DFT results

[r2SCAN+U] Ba3Sn2MoO9 in C2/m: mean phonon frequency (Ba) = 110 cm-1, mean phonon frequency (Sn) = 220 cm-1, mean phonon frequency (Mo) = 245 cm-1, mean phonon frequency (O) = 377 cm-1
[r2SCAN] Sc4OsCl4 in C2/c: mean phonon frequency (Sc) = 212 cm-1, mean phonon frequency (Os) = 140 cm-1, mean phonon frequency (Cl) = 169 cm-1
[r2SCAN+rVV10] Cd2SeS in P-4m2: mean phonon frequency (Cd) = 99 cm-1, mean phonon frequency (Se) = 151 cm-1, mean phonon frequency (S) = 245 cm-1
[r2SCAN+rVV10] SiOF2 in P2_1: mean phonon frequency (Si) = 611 cm-1, mean phonon frequency (O) = 547 cm-1, mean phonon frequency (F) = 347 cm-1
[r2SCAN] CaBi4Si3O13 in P63: mean phonon frequency (Ca) = 204 cm-1, mean phonon frequency (Bi) = 100 cm-1, mean phonon frequency (Si) = 579 cm-1, mean phonon frequency (O) = 434 cm-1
[r2SCAN+U] triple perovskite Ba3CoNb2O9: mean phonon frequency (Ba) = 107 cm-1, mean phonon frequency (Co) = 195 cm-1, mean phonon frequency (Nb) = 254 cm-1, mean phonon frequency (O) = 386 cm-1
[r2SCAN] CaNiGa2 in Cmcm: mean phonon frequency (Ca) = 168 cm-1, mean phonon frequency (Ni) = 172 cm-1, mean phonon frequency (Ga) = 142 cm-1
[r2SCAN] Tl2SrO4 in Pnma: mean phonon frequency (Tl) = 111 cm-1, mean phonon frequency (Sr) = 139 cm-1, mean phonon frequency (O) = 337 cm-1
[r2SCAN+rVV10] BaY2Se4 in Pnma: mean phonon frequency (Ba) = 88 cm-1, mean phonon frequency (Y) = 142 cm-1, mean phonon frequency (Se) = 133 cm-1
[r2SCAN+U] CsMnF4·2H2O in C2/c: mean phonon frequency (Cs) = 58 cm-1, mean phonon frequency (Mn) = 291 cm-1, mean phonon frequency (O) = 394 cm-1, mean phonon frequency (H) = 1699 cm-1, mean phonon frequency (F) = 267 cm-1
[r2SCAN+rVV10] AgRh2F12 in P-1: mean phonon frequency = 297 cm-1, Debye temperature of the mean phonon frequency = 569 K, widest phonon gap = 80 cm-1, zero point energy = 55.2 meV/atom, isochoric specific heat at 298 K = 0.563 J/(g K)
[r2SCAN] K2IrF6 in P-3m1: mean phonon frequency (K) = 112 cm-1, mean phonon frequency (Ir) = 184 cm-1, mean phonon frequency (F) = 279 cm-1